Formula; Case; Functional; Remark; Result
clean (110)-oriented NiAl surface; "surface Ni atom (bonded to H, 6 Al and 4 Ni; 0.2 Å below the adsorbate-free surface's top heavy atom; one of 2 alike) beside reacted SiH(NMe2)3 (split into C6H18N3Si (on Al and Ni) and H (on Ni)), adsorption density 1.08 nm⁻²"; r2SCAN ΔSCF on r2SCAN+rVV10 geometries; "its lab check passed, but had no case like this; other products may be lower"; "EB(Ni 2p3/2) (EF = 0, calibrated to one experimental line) 852.74 eV; Ni 2p3/2 binding energy shift relative to the substrate peak -0.13 eV; Ni 2p3/2 initial-state shift vs. the substrate line -0.17 eV; screening component of the substrate-referenced nickel 2p3/2 binding-energy shift 0.04 eV"
pristine (010) facet of Pnma NiSi (smallest lattice constant b); "surface Ni atom (bonded to 4 Si, and to S of the adsorbate; 0.1 Å above the adsorbate-free surface's top heavy atom) beside intact adsorbed COS, adsorption density 0.89 nm⁻²"; r2SCAN ΔSCF on r2SCAN+rVV10 geometries; "its lab check passed, but had no case like this; the thin slab distorts; the surface is metastable, as it has a lower form; its calibration, in a metal, may not carry over"; EB(Ni 2p3/2) (EF = 0, calibrated to one experimental line) 852.95 eV